Computed values

| crystal | symmetry | case | method | result |
|---|---|---|---|---|
| LiAuO | Fddd | at 5 GPa | PET-MAD-S 1.6 (machine-learned potential) | volume per atom 12.1 Å³/atom |
| Na3BS3 (sodium orthothioborate) | C2/c, monoclinic | +4.5% shear, axes [001] and [010] | HSE06@PBE | calculated band gap 3.67 eV |
| IrCo3 | Pm-3m, cubic | - | PET-OMat-S (machine-learned potential) | volume per atom 11.8 Å³/atom |
| Sc3GaSi | Pm-3m, cubic | - | GGA-PBE | density ρ 3.153 g/cm^3; ⟨d_NN⟩ 2.689 Å; cell parameter a 4.967 Å; average Si-site bond length (6 nearest neighbors) 2.483 Å |
| ZrSnSe4 | - | sheet, +1% uniaxial strain along a shortest lattice vector, other dimensions held | WC | electronic density of states near the Fermi level (within about 0.2 eV) 0.207 states/eV per atom |
| BeZnSTe | Cm, monoclinic | - | r²SCAN | minimum first-shell coordination distance d_min of S 2.123 Å; d_max from S to its first coordination shell 2.374 Å |
| alpha-cuprous aluminum tetrachloride | - | - | GGA-PBEsol | electron effective mass m* 0.40 mₑ |
| InAlN2 | Cm, monoclinic | - | r²SCAN | cell parameter a 12.19 Å; unit-cell parameter b 3.306 Å; c 7.920 Å; density ρ 5.490 g/cm^3; ⟨d_NN⟩ 1.954 Å; β angle of the conventional unit cell 105.1 degrees |
| InNaO | P4/mmm, tetragonal | (001) in-plane biaxial strain of +2.4%, no out-of-plane cell relaxation | WC | electronic density of states near the Fermi level (within about 0.2 eV) 0.224 states/eV per atom; Fermi velocity averaged over the Fermi surface 5.333 10⁵ m/s |
| NaLaTi2O6 (sodium lanthanum titanate) | I-42m, tetragonal | +1.5% shear, axes [110] and [001] | SevenNet-0 (machine-learned potential) | strain-induced change in total energy -1.919 meV per atom; τ 1.015 GPa |
| GeSb2S4 | I-4m2 | - | rVV10 | min. optical phonon freq. at Γ (imag. as negative) -168.4 cm⁻¹ |
| HfTi4N5 | I4/m, tetragonal | -3% isotropic strain within the (100) plane | rev-vdW-DF2 | electronic density of states near the Fermi level (within about 0.2 eV) 0.422 states/eV per atom |